Calculated properties

## hydrogenated amorphous silicon carbonitride (SiCN:H) with 39% H (modelled as Si36N22C28H54), reaction Si-H + H2 → Si-H + H2 of one molecule with one Si-H bond, at one 1.46 Å bond picked for a low product, with the attacked Si bonded to 1 H and 3 N, and the leaving H to 1 Si
transition-state theory on r2SCAN+rVV10 results
remark: not checked against measurements; the glass is a bond-switching model; other bonds change too; no tunnelling or back reaction
log10 of the prefactor in s⁻¹ (including the zero-point term, 25 °C): 11.7
log10 of the rate constant in s⁻¹ (once the molecule is beside the bond, 400 °C): -11.0
log10 of the rate per bond in s⁻¹ (in equilibrium with the gas at 1 bar, 400 °C): -15.8
log10 of the prefactor in s⁻¹ (including the zero-point term, 400 °C): 11.4
log10 of the rate constant in s⁻¹ (once the molecule is beside the bond, 900 °C): -1.7
log10 of the rate per bond in s⁻¹ (in equilibrium with the gas at 1 bar, 900 °C): -6.2

## methylated silica glass (SiCOH) with three Si atoms for every two methyl groups (simulation cell Si$_{27}$C$_{18}$O$_{45}$H$_{54}$), reaction Si-O + CH3OH → Si-OCH3 + H-O of one molecule with one Si-O bond, one bond selected for low E$_{TS}$, r = 1.63 Å, CN(attacked Si) = 4 O, CN(leaving O) = 2 Si, θ(Si–O–Si) = 134°
transition-state theory on r2SCAN+rVV10 results
remark: not checked against measurements; the glass is a bond-switching model; no tunnelling or back reaction
log10 of the prefactor in s⁻¹ (including the zero-point term, 25 °C): 13.3
log10 of the rate constant in s⁻¹ (once the molecule is beside the bond, 400 °C): 2.2
log10 of the rate per bond in s⁻¹ (in equilibrium with the gas at 1 bar, 400 °C): -1.8
log10 of the prefactor in s⁻¹ (including the zero-point term, 400 °C): 12.3
log10 of the rate constant in s⁻¹ (once the molecule is beside the bond, 900 °C): 6.2
log10 of the rate per bond in s⁻¹ (in equilibrium with the gas at 1 bar, 900 °C): 1.0